crystal & space group & case & method & remark & formation enthalpy [eV] \\
\hline
orthorhombic TiRuIr2O8 & Pmmm, orthorhombic & neutral Ir vacancy (V_Ir) (site 1 of 2), 24-atom supercell, referenced to the pure elements & GGA-PBE & doubtful & 2.80 \\
monoclinic ordered Zr0.2Ti0.8N & C2/m, monoclinic & neutral Zr-on-Ti antisite defect (Zr_Ti) (site 1 of 2), 30-atom supercell, referenced to the pure elements & r²SCAN & - & 0.32 \\